Within r²SCAN, a Sn-for-Ga substitution in ordered Al0.25Ga0.75Sb [P-43m] (sublattice concentration 1/12) (remark: doubtful) is found to have a ΔE_sub of 1.2 eV. Within MACE-MPA-0 (machine-learned potential), a P-for-As substitution (site 2 of 3) in ordered AlAs0.75Sb0.25 [R3m] (sublattice concentration 1/12) is found to have a ΔE_sub of -0.2 eV. A Nb-for-Mo substitution (site 2 of 2) in ordered W0.25Mo0.75N [P-3m1] (sublattice concentration 1/12) was studied in PBEsol, where its ΔE_sub equals -1.4 eV. A Cu-for-Ni substitution (7-fold site) in CaNi4PbSi2 [P-6m2] (sublattice concentration 1/16) was studied in PBEsol, where its ΔE_sub equals 0.6 eV. A Zn-for-Cd substitution in Sc2CdS4 [I41/amd] (sublattice concentration 1/4) was studied in MACE-MPA-0 (machine-learned potential), where its ΔE_sub equals -0.2 eV. An Al-for-Sn substitution (next to 6 Ag and 3 Sc) in ScAgSn [P31m] (sublattice concentration 1/9) was studied in MACE-MPA-0 (machine-learned potential), where its ΔE_sub equals 0.1 eV. Pb substituting for Al in GaAlO3 [R-3] (1 in 8) was studied in LDA (remark: doubtful: it includes the strain energy of another functional's geometry), where its ΔE_sub equals 8.3 eV. Within PBE, an In-for-Al substitution in HfTaAlC [P-3m1] (sublattice concentration 1/8) is found to have a ΔE_sub of 0.4 eV. Within r²SCAN, a Cd-for-Sn substitution (site 2 of 2) in Ag3Zn3Sn2 [Pmm2] (sublattice concentration 1/8) is found to have a ΔE_sub of -0.6 eV. Within PBEsol+D3, an As-for-Se substitution (site 2 of 3) in BiSb3Se3Te3 [Cm] (sublattice concentration 1/9) (remark: doubtful: it includes the strain energy of another functional's geometry) is found to have a ΔE_sub of 0.8 eV. An In-for-Si substitution (site 1 of 8) in Si8C7Ge [Pm] (sublattice concentration 1/16) was studied in rVV10 (remark: doubtful: it includes the strain energy of another functional's geometry), where its ΔE_sub equals 0.9 eV. Within PBEsol, a substitutional Fe atom in Pd [Fm-3m] (sublattice concentration 1/27) is found to have a ΔE_sub of 1.0 eV. Within PW91, a Te-for-S substitution in NbPbS2 [P63/mmc] (sublattice concentration 1/16) (remark: doubtful: it includes the strain energy of another functional's geometry) is found to have a ΔE_sub of 1.4 eV. A C-for-N substitution (site 4 of 4) in α-Ge3N4 (sublattice concentration 1/16) was studied in SevenNet-l3i5+D3(BJ) (machine-learned potential), where its ΔE_sub equals 2.6 eV. Within PBE, a Mg-for-Cu substitution in delafossite YCuO2 [R-3m] (sublattice concentration 1/7) (remark: doubtful: it includes the strain energy of another functional's geometry) is found to have a ΔE_sub of -0.8 eV. A Se-for-N substitution (site 3 of 5) in Ga6N5P [Cm] (sublattice concentration 1/10) was studied in SevenNet-l3i5 (machine-learned potential), where its ΔE_sub equals 1.4 eV. A Cd-for-Al substitution (site 5 of 6) in Al6P2AsSb3 [Pmm2] (sublattice concentration 1/24) was studied in r²SCAN (remark: doubtful), where its ΔE_sub equals 0.9 eV. A Zr-for-Lu substitution in LuYO3 [P3m1] (1-in-6 doping, with +1% equibiaxial strain parallel to (0001)) was studied in PBEsol, where its ΔE_sub equals 2.5 eV. A Ga-for-Si substitution in SnGeSi [P-3m1] (sublattice concentration 1/8) was studied in r²SCAN (remark: doubtful: it includes the strain energy of another functional's geometry), where its ΔE_sub equals -0.2 eV. Within r²SCAN, an In-for-Cd substitution in cubic spinel CdCr2O4 (sublattice concentration 1/4) is found to have a ΔE_sub of 0.6 eV. Within PET-OMat-S (machine-learned potential), a Se-for-S substitution (next to 5 Zr) in HfZr3Si4S4 [I4mm] (sublattice concentration 1/8) is found to have a ΔE_sub of 0.6 eV. A B-for-N substitution in Hf4CN2 [I4/mmm] (sublattice concentration 1/10) was studied in LDA, where its ΔE_sub equals 3.3 eV. A P-for-O substitution (next to 2 Ti) in orthorhombic perovskite BaTiO3 (sublattice concentration 1/18) was studied in SevenNet-l3i5+D3(BJ) (machine-learned potential), where its ΔE_sub equals 6.3 eV. A Hg-for-In substitution in InFe3O6 [R3] (sublattice concentration 1/4) was studied in PBEsol (remark: doubtful), where its ΔE_sub equals 3.4 eV.